| Formula | Space group | Theory | Energy separation to the next conduction band at the CBM [eV] | Minimum splitting between the top two valence bands near the VBM [eV] | Effective hole mass mh* along the direction of smallest mass [m_0] | Hole effective mass in the heaviest direction [m_0] | Magnitude of the exchange splitting of the valence band edge [eV] | Splitting between the top two valence bands at the VBM [eV] |
|---|---|---|---|---|---|---|---|---|
| KCdGeAs2 | P-1 | r²SCAN+rVV10 | 0.51 | 0.27 | 0.37 | 35.72 | 0.00 | 0.43 |
| Cu2InBSe4 | I-4 | r²SCAN+rVV10 | 1.14 | 0.00 | 0.86 | 1.10 | 0.00 | 0.00 |
| InAl2N3 | Cmc21 | r2SCAN meta-GGA | 2.37 | 0.00 | 0.86 | 2.93 | 0.00 | 0.06 |
| Sc3InS6 | R3 | r²SCAN+rVV10 | 0.82 | 0.00 | 0.52 | 1.28 | 0.00 | 0.08 |
| Ag2GeTe2S | Cmc21 | r²SCAN+rVV10 | 0.73 | 0.16 | 0.50 | 1.76 | 0.00 | 0.38 |
| olivine cadmium orthogermanate | - | r²SCAN+rVV10 | 2.16 | 0.00 | 1.08 | 6.82 | 0.00 | 0.07 |
| CdGe2O5 | P-1 | r²SCAN+rVV10 | 3.53 | 0.10 | 2.85 | 10.53 | 0.00 | 0.35 |
| InSb3Se6 | P21/m | r²SCAN+rVV10 | 0.24 | 0.76 | 0.24 | 2.55 | 0.00 | 0.96 |